compound	symmetry	theory	magnetic moment [μB per atom]
LiCr(TeO3)2	P21	r2SCAN+U	0.00